DFT results

bare Ta(110) surface, surface Ta atom (bonded to 10 Ta, and to Ru of the adsorbate; level with the adsorbate-free surface's top heavy atom; one of 2 alike) beside the adsorbed product of the step RuCp2 → Ru(C5H5)* + C5H5*, θ = 0.81 nm⁻² by r2SCAN ΔSCF on r2SCAN+rVV10 geometries (remark: its lab check passed, but had no case like this; the product may have lower forms) -> Ta 4f7/2 BE (vs. E$_{F}$, one-point calibration to experiment) 21.84 eV, tantalum 4f7/2 core-electron binding energy shift (ΔCEBE) from the same level in the substrate 0.27 eV, Ta 4f7/2 core-level shift excluding final-state screening, relative to the same line of the substrate 0.24 eV, final-state component of the Ta 4f7/2 CLS (referenced to the substrate line) 0.03 eV
bare θ-TaN(0001), ending in Ta, surface Ta atom (bonded to 3 N, and to Mo of the adsorbate; level with the adsorbate-free surface's top heavy atom) beside reacted MoCl5 (split into Cl2Mo (on Ta) and 3 × Cl (on Ta)), coverage 1.12 per nm² by PBEsol ΔSCF on r2SCAN+rVV10 geometries (remark: its lab check passed, but had no case like this; the surface is metastable, as it has a lower form; its calibration, in a metal, may not carry over; other products may be lower) -> Ta 4f7/2 BE (vs. E$_{F}$, one-point calibration to experiment) 22.22 eV